Computed values

Calculations on trigonal InGa7Se8 [#156] (+2.4% [1-100]/[0001] shear strain) with r2SCAN+D3(BJ) yield a computed min. direct gap of 1.252 eV.

Calculations on cubic perovskite SrNbO3 [#221] (biaxial ε∥ = -1.2%, (001) plane) with DFT-PBEsol yield a ⟨σ∥⟩ (tension positive) of -5.113 GPa.

With DFT-PBEsol, we obtain for monoclinic Ga3Al5N3As5 [#8] ((100) in-plane biaxial strain of +1.5%, no out-of-plane cell relaxation) an average nearest-neighbor distance ⟨dNN⟩ of 2.162 Å, a shortest Ga–neighbor distance in the first coordination shell of 1.943 Å and a first-shell Ga bond distance (max.) of 2.656 Å.

Calculations on trigonal RuIrAgCu [#156] with DFT-r2SCAN yield a density of states within about 0.2 eV of the Fermi energy of 0.770 states/eV per atom and a mean magnitude of the group velocity on the Fermi surface of 4.711 10⁵ m/s.